Compound; Space group; Method; Result; experiment
GaZrF5; C2/c; r2SCAN shifted to the HSE06 gap; "long-wavelength refractive index 1.61; ε∞ 2.59; n at 589 nm 1.64; birefringence Δn at long wavelengths 0.042; Δn at 589 nm 0.042; Abbe number 30"; -
KTl2InF6; I4/m; r2SCAN shifted to the HSE06 gap; "long-wavelength refractive index 1.67; ε∞ 2.80; n at 589 nm 1.70; birefringence Δn at long wavelengths 0.004; Δn at 589 nm 0.001; Abbe number 35"; -
pyrite-type NiF2; -; r2SCAN+U shifted to the HSE06 gap; "long-wavelength refractive index 1.60; ε∞ 2.56; n at 589 nm 1.61; Abbe number 66; photon energy hν at the 1 per micron onset of direct absorption 6.22 eV; calculated E_onset − Eg 0.31 eV"; NiF2 (P42/mnm): refractive index 1.56
Cs3Ca2Br4Cl3; Immm; r2SCAN+rVV10 shifted to the HSE06 gap; "long-wavelength refractive index 1.68; ε∞ 2.82; n at 589 nm 1.70; birefringence Δn at long wavelengths 0.010; Δn at 589 nm 0.011; Abbe number 40"; -
KEuW2O8; C2/c; r2SCAN shifted to the HSE06 gap; "long-wavelength refractive index 1.97; ε∞ 3.87; n at 589 nm 2.01; birefringence Δn at long wavelengths 0.046; Δn at 589 nm 0.052; Abbe number 31"; -
CsSb2Br7; P-1; r2SCAN+rVV10 shifted to the HSE06 gap; "long-wavelength refractive index 2.17; ε∞ 4.71; n at 589 nm 2.31; birefringence Δn at long wavelengths 0.055; Δn at 589 nm 0.074; Abbe number 11"; -
Ba2InAlO5; Imma; r2SCAN shifted to the HSE06 gap; "long-wavelength refractive index 1.90; ε∞ 3.60; n at 589 nm 1.93; birefringence Δn at long wavelengths 0.030; Δn at 589 nm 0.032; Abbe number 35"; -
Rb3CaZn2F9; P-3m1; r2SCAN shifted to the HSE06 gap; "long-wavelength refractive index 1.48; ε∞ 2.20; n at 589 nm 1.49; birefringence Δn at long wavelengths 0.000; Δn at 589 nm 0.000; Abbe number 100"; -
PrGeBO5; P31; r2SCAN shifted to the HSE06 gap; "long-wavelength refractive index 1.80; ε∞ 3.24; n at 589 nm 1.82; birefringence Δn at long wavelengths 0.042; Δn at 589 nm 0.044; Abbe number 57"; -
Rb2USi4O12; P-1; r2SCAN shifted to the HSE06 gap; "long-wavelength refractive index 1.59; ε∞ 2.54; n at 589 nm 1.61; birefringence Δn at long wavelengths 0.058; Δn at 589 nm 0.057; Abbe number 57"; -
K3ZnH5; I4/mcm; r2SCAN shifted to the HSE06 gap; "long-wavelength refractive index 1.67; ε∞ 2.79; n at 589 nm 1.71; birefringence Δn at long wavelengths 0.015; Δn at 589 nm 0.017; Abbe number 24"; -
Li4Er3TmS8; R-3m; r2SCAN shifted to the HSE06 gap; "long-wavelength refractive index 2.32; ε∞ 5.38; n at 589 nm 2.43; birefringence Δn at long wavelengths 0.095; Δn at 589 nm 0.117; Abbe number 16"; -
BiSbSe3; Pnma; r2SCAN shifted to the HSE06 gap+SOC; "long-wavelength refractive index 3.99; ε∞ 15.9; n at 589 nm 4.77; birefringence Δn at long wavelengths 0.398; Δn at 589 nm 0.546; photon energy hν at the 1 per micron onset of direct absorption 1.05 eV"; -
Ba2BiScS5; Cmc21; r2SCAN+rVV10 shifted to the HSE06 gap; "long-wavelength refractive index 2.64; ε∞ 6.95; n at 589 nm 2.95; birefringence Δn at long wavelengths 0.092; Δn at 589 nm 0.102; photon energy hν at the 1 per micron onset of direct absorption 2.01 eV"; -
HgMnS2; R-3m; r2SCAN shifted to the HSE06 gap; "long-wavelength refractive index 4.25; ε∞ 18.1; n at 589 nm 4.03; birefringence Δn at long wavelengths 0.081; Δn at 589 nm 0.993; photon energy hν at the 1 per micron onset of direct absorption 0.78 eV"; -
MoBrCl3; P-1; r2SCAN+U+rVV10 shifted to the HSE06 gap; "long-wavelength refractive index 2.29; ε∞ 5.23; n at 589 nm 2.87; birefringence Δn at long wavelengths 0.444; Δn at 589 nm 1.326; photon energy hν at the 1 per micron onset of direct absorption 1.45 eV"; -